Q: What does MACE-MPA-0 (machine-learned potential) give for Mg3Zn5S8 (Pm, #6)?
A: The formation energy is -1.04 eV per atom.

Q: What does DFT-PBE give for Sr2TiSnO6 (I4/m, #87)?
A: The formation energy is -2.68 eV per atom.

Q: What does DFT-PBE give for CuGaS2 (copper gallium sulfide) (P63/mmc, #194)?
A: The formation energy is -0.39 eV per atom.

Task: estimate the DFT (r2SCAN) result for AlNbC2 (P63mc, #186).
Answer: formation energy -0.12 eV per atom

Task: estimate the PET-OMAD-S (machine-learned potential) result for 24R-silicon carbide (R3m, #160).
Answer: formation energy -0.27 eV per atom
Experiment gives SiC (cubic, beta, F-43m) a formation enthalpy of -65.3 kJ/mol (298.15 K).

Q: What does PBE+D3(BJ) give for Sn3SSe5 (P3m1, #156)?
A: The formation energy is -0.39 eV per atom.

Task: estimate the LAK result for MoGeNi (I4mm, #107) (remark: doubtful: it includes the strain energy of another functional's geometry).
Answer: formation energy 0.15 eV per atom

Q: What does DFT-PBEsol give for TiV2NbO8 (Cmmm, #65)?
A: The formation energy is -2.70 eV per atom.

Task: estimate the DFT-PBEsol result for Ce3SnO8 (C2/m).
Answer: formation energy -2.95 eV per atom

Task: estimate the DFT-PBE result for RuPt3Ni4Si8 (Pm, #6).
Answer: formation energy -0.56 eV per atom

Q: What does PET-MAD-S 1.6 (machine-learned potential) give for Al3As2Sb (P2/m, #10)?
A: The formation energy is -0.13 eV per atom.

Q: What does revPBE give for Mg2Mn3AlS8 (R-3m, #166) (remark: doubtful: it includes the strain energy of another functional's geometry)?
A: The formation energy is -0.75 eV per atom.